trigonal germanium monophosphide in P-3m1
functional: r²SCAN+rVV10
imaginary part of the dielectric constant due to interband transitions at 3 eV: 23
imaginary part of the dielectric constant due to interband transitions at 5 eV: 14